Simulation summary

Compound  System  Theory  Remark  E_B(Co 2p3/2) (E_F = 0, calibrated to one experimental line) [eV]
clean Co(0001) surface  surface Co atom (bonded to 9 Co, and to 2 C of the adsorbate; 0.2 Å above the adsorbate-free surface's top heavy atom) beside intact adsorbed Mo(C6H6)2, at a coverage of 1.19/nm²  RPBE ΔSCF on r2SCAN+rVV10 geometries  its lab check passed, but had no case like this; partly dissociated, with a bond stretched by over 18%; its calibration, in a metal, may not carry over; about the mean of a spin-split line  778.13
uncovered (111) face of CoSi2 with a terminal silicon–cobalt–silicon trilayer  Co atom (bonded to 4 C and Co, and to Si of the surface) of intact adsorbed Co2(CO)8, at a coverage of 0.91/nm²  r2SCAN ΔSCF on r2SCAN+rVV10 geometries  its lab check passed, but had no case like this; its calibration, in a metal, may not carry over; at best metastable, as a reacted form is lower; less sure for a transition metal in a compound  780.39